Compound, Space group, Case, Functional, Remark, Result
Pd_ad on Pd-terminated Pd₂Si(11-20) (Fe₂P type), -, "bulk-truncated surface, most stable termination", DFT (r2SCAN), "this method missed its lab check on pure metals' adatoms; this ideal face wouldn't be stable in equilibrium; the crystal distorts easily, so it may depend on the cell", migration barrier (along [001]) 0.78 eV; migration barrier counted from the lowest metastable state on its path (along [001]) 0.30 eV
diffusion of the Ru vacancy along the coincidence interface of RuAl(110) with Si-terminated 3C-SiC(111), -, "13:20 coincidence cell, rotation angle 16.1°, SiC strained by 0.8% and -1.3%", DFT (PBEsol), the same calculation in r2SCAN missed its lab check; an idealized interface, "migration barrier (along [001]) 2.91 eV; migration barrier (along [1-10]) 2.91 eV; migration barrier in the easiest direction minus the bulk's 0.72 eV; migration barrier in the easiest direction minus the bulk's, plus the segregation energy -0.20 eV"
Al3Hf, I4/mmm, "Al vacancy, D022 structure", DFT (r2SCAN), this method missed its lab check on diffusion in compounds, "migration barrier (in the basal plane) 1.26 eV; activation energy of diffusion, formation plus migration (in the basal plane, stoichiometric crystal at 300 °C) 3.41 eV; migration barrier (along c) 1.26 eV; activation energy of diffusion, formation plus migration (along c, stoichiometric crystal at 300 °C) 3.41 eV"
diffusion of the Al self-interstitial along the Σ7 (321)[-111] symmetric tilt grain boundary in CsCl-type RuAl, -, -, DFT (r2SCAN), not checked against measurements, migration barrier (along [-111]) 1.04 eV
NiSi (nickel monosilicide), Pnma, Ni self-interstitial (Niᵢ), RPBE, the same calculation in r2SCAN missed its lab check on diffusion in compounds, "migration barrier (along a) 1.87 eV; activation energy of diffusion, formation plus migration (along a, stoichiometric crystal at 300 °C) 3.09 eV; migration barrier (along b) 1.82 eV; activation energy of diffusion, formation plus migration (along b, stoichiometric crystal at 300 °C) 3.04 eV; migration barrier (along c) 1.82 eV; activation energy of diffusion, formation plus migration (along c, stoichiometric crystal at 300 °C) 3.04 eV"
tantalum vacancy on the silicon/tantalum-terminated (11-20) face of C40-type TaSi₂, -, "bulk-truncated surface, most stable termination", DFT (r2SCAN), this method missed its lab check on pure metals' adatoms; a lower path may exist; a lower form of the defect may exist; may not be converged with the cell's size; this ideal face wouldn't be stable in equilibrium, migration barrier (across [001]) 2.43 eV
Ta4N5, I4/m, Ag migration by the interstitial mechanism, RPBE on r²SCAN geometries, not checked against measurements; a lower path may be missing, migration barrier (along [001]) 3.82 eV; upper bound on the migration barrier (in all three dimensions) 4.33 eV; solution energy at the highest saddle (against bulk Ag) 8.44 eV
fcc iridium, -, "vacancy-mediated Cr diffusion on the Ir sublattice, path: the lowest for long-range travel", RPBE, -, migration barrier 2.29 eV
VN (vanadium(III) nitride), P-6m2, "vacancy-assisted Cu migration, substituting for V, as a complex with a vacant V site", HSE06 on r²SCAN geometries, not checked against measurements; a structure wasn't relaxed in its final electronic state; a hybrid on so coarse a k-mesh is unreliable in a metal; activation energies built on it missed their lab check, migration barrier (within the (001) plane) 2.09 eV
alpha-titanium, -, "vacancy-mediated Ga diffusion on the Ti sublattice, path: the lowest for long-range travel within one plane", DFT (r2SCAN), -, migration barrier 0.90 eV
Al3 Pd2, P-3m1, Al_Pd-V_Pd pair, RPBE, the same calculation in r2SCAN missed its lab check on diffusion in compounds; a lower path may exist, "migration barrier (in the basal plane) 1.69 eV; activation energy of diffusion, formation plus migration (in the basal plane, stoichiometric crystal at 300 °C) 2.88 eV; migration barrier counted from the lowest metastable state on its path (in the basal plane) 1.55 eV; migration barrier (along c) 2.30 eV; activation energy of diffusion, formation plus migration (along c, stoichiometric crystal at 300 °C) 3.48 eV; migration barrier counted from the lowest metastable state on its path (along c) 2.17 eV"
wurtzite beryllium monoxide, P6₃mc, "H diffusing interstitially, path: the lowest for long-range travel within one plane, charge +1", DFT (r2SCAN), not checked against measurements, migration barrier 0.70 eV
C54 TiSi2, Fddd, "P migration by the vacancy mechanism, path: the lowest for long-range travel along one line, on Si's site, paired with a vacancy of Si", DFT (r2SCAN), not checked against measurements, migration barrier 0.91 eV
wurtzite aluminium nitride, P6₃mc, "vacancy-mediated Si diffusion on the Al sublattice, path: the lowest for long-range travel within one plane, charge -2", DFT (r2SCAN), not checked against measurements, migration barrier 3.36 eV
Al3 Ni1, Pnma, vacant Ni site (Vac(Ni)), DFT (PBEsol), the same calculation in r2SCAN missed its lab check on diffusion in compounds; a lower path may exist, "migration barrier (along a) 2.62 eV; activation energy of diffusion, formation plus migration (along a, stoichiometric crystal at 300 °C) 3.68 eV; migration barrier (along c) 2.62 eV; activation energy of diffusion, formation plus migration (along c, stoichiometric crystal at 300 °C) 3.68 eV"
diamond cubic Si, Fd-3m, "Ni migration by the interstitial mechanism, path: the lowest for long-range travel, charge 0", hybrid DFT (HSE06), -, migration barrier 0.14 eV
diffusion of the interstitial C along the Σ5 (310)[001] symmetric tilt grain boundary in CsCl-type RhAl, -, -, DFT (r2SCAN), not checked against measurements, "migration barrier (along [001]) 0.67 eV; migration barrier (along [1-30]) 2.12 eV; migration barrier in the easiest direction minus the bulk's 0.11 eV; migration barrier in the easiest direction minus the bulk's, plus the segregation energy -2.86 eV"
V_Ni on the Al/Ni-terminated (211) surface of CsCl-type NiAl, -, ideal bulk-truncated surface, RPBE, the same calculation in r2SCAN missed its lab check on pure metals' adatoms, "migration barrier (along [01-1]) 1.44 eV; activation energy of diffusion, formation plus migration (along [01-1], stoichiometric crystal at 300 °C) 1.74 eV"
wurtzite gallium mononitride, -, "vacancy-mediated Sc diffusion on the Ga sublattice, path: the lowest for long-range travel within one plane, charge -3", DFT (r2SCAN), not checked against measurements, migration barrier 2.26 eV
Mo (molybdenum), Im-3m, "vacancy-mediated Mg diffusion on the Mo sublattice, path: the lowest for long-range travel", DFT (r2SCAN), -, migration barrier 1.45 eV
ferroelectric orthorhombic hafnium dioxide, -, "Ru diffusing interstitially, path: the lowest for long-range travel along one line, charge +1", DFT (PBEsol), not checked against measurements, migration barrier 2.57 eV
rocksalt titanium(III) nitride, -, "C diffusing interstitially, path: the lowest for long-range travel", RPBE, not checked against measurements, migration barrier 1.70 eV; migration volume (positive if pressure raises the barrier) -1.5 Å³; slope of the migration barrier with tensile biaxial strain in the (001) plane (minimum over orientations) 25 meV/%; slope of the migration barrier with tensile biaxial strain in the (001) plane (maximum over orientations) 44 meV/%; slope of the migration barrier with tensile strain under uniaxial stress along [100] (minimum over orientations) 10 meV/%; slope of the migration barrier with tensile strain under uniaxial stress along [100] (maximum over orientations) 26 meV/%
diffusion of the Si vacancy along the coincidence interface of tetragonal MoSi2(110) with TiN(001), -, "matched at 6:12 surface cells, rotated by 1.7°, TiN strained by 2.7% and -3.8%", RPBE, the same calculation in r2SCAN missed its lab check; an idealized interface, "migration barrier (along [-111]) 0.64 eV; migration barrier (in the plane, perpendicular to [-111]) 0.64 eV; migration barrier in the easiest direction minus the bulk's 0.11 eV; migration barrier in the easiest direction minus the bulk's, plus the segregation energy -1.62 eV"
diffusion of the Al vacancy along the coincidence interface of CoAl(110) with Si-terminated 3C-SiC(111), -, "8:11 coincidence cell, rotation angle 12.4°, SiC strained by 3.1% and -3.3%", DFT (r2SCAN), this method missed its lab check; an idealized interface; the host has moments that may be an artifact; not relaxed in its magnetic state; a lower path may exist; the interface was relaxed in a higher electronic state, "migration barrier (along [001]) 2.72 eV; migration barrier (along [1-10]) 3.09 eV; migration barrier in the easiest direction minus the bulk's -0.37 eV; migration barrier in the easiest direction minus the bulk's, plus the segregation energy -1.51 eV"